## Gd–InGaAs₂(001) interface
r²SCAN with HSE06 band edges results
remark: this method failed a lab check: a barrier's change between two contacts on one III–V crystal; this method failed a lab check: a barrier's change between two nitrides or other such compounds on Si or Ge; 4f levels left out
electron barrier: -0.248 eV
hole barrier: 0.767 eV

## Ta(110)/LaGaO₃(100) stack
r²SCAN+rVV10 with HSE06 band edges results
remark: this method failed a lab check: a barrier's change between two metals on one substrate
electron barrier: 1.22 eV
hole barrier: 4.28 eV

## Ca(111)/CaZn₂P₂(0001) stack
r²SCAN+rVV10 with HSE06 band edges results
remark: this method failed a lab check: a barrier's change between two metals on one substrate
electron barrier: 0.776 eV
hole barrier: 0.721 eV

## Tm–ZnS(001) interface
r²SCAN with HSE06 band edges results
remark: this method failed a lab check: a barrier's change between two contacts on one III–V crystal; this method failed a lab check: a barrier's change between two nitrides or other such compounds on Si or Ge; 4f levels left out
electron barrier: 0.932 eV
hole barrier: 2.43 eV

## Nb₃Sn(100)/CsCl(110) stack
r²SCAN+rVV10 with HSE06 band edges results
remark: this method failed a lab check: a barrier's change between two metals on one substrate
electron barrier: 2.00 eV
hole barrier: 4.58 eV

## TiTc(110)/CaS(100) stack
r²SCAN+rVV10 with HSE06 band edges results
remark: this method failed a lab check: a barrier's change between two metals on one substrate
electron barrier: 0.347 eV
hole barrier: 3.05 eV

## I4/mmm NbPd3(112) on P-3m1 BaMg2Sb2(0001)
r²SCAN+rVV10 with HSE06 band edges results
remark: this method failed a lab check: a barrier's change between two metals on one substrate
electron barrier: 0.208 eV
hole barrier: 0.958 eV

## TiO(201)/cubic CdS(110) stack
r²SCAN+rVV10 with HSE06 band edges results
remark: this method failed a lab check: a barrier's change between two metals on one substrate
electron barrier: 0.0965 eV
hole barrier: 2.01 eV

## Hf on GaSb(001)
r²SCAN with HSE06 band edges results
remark: this method failed a lab check: a barrier's change between two contacts on one III–V crystal; this method failed a lab check: a barrier's change between two nitrides or other such compounds on Si or Ge
electron barrier: 0.311 eV
hole barrier: 0.226 eV

## K(110) on Hf-ended SrHfO3(101) (orthorhombic perovskite structure)
r²SCAN+rVV10 with HSE06 band edges results
electron barrier: 0.880 eV

## hexagonal NbN(101̄2)/CaO(100) stack
r²SCAN+rVV10 with HSE06 band edges results
remark: this method failed a lab check: a barrier's change between two metals on one substrate
electron barrier: 2.06 eV
hole barrier: 3.25 eV

## P63/mmc Co(0001) on P63/m Sr3GaN3(0001)
r²SCAN+rVV10 with HSE06 band edges results
remark: this method failed a lab check: a barrier's change between two metals on one substrate
electron barrier: -0.502 eV
hole barrier: 1.92 eV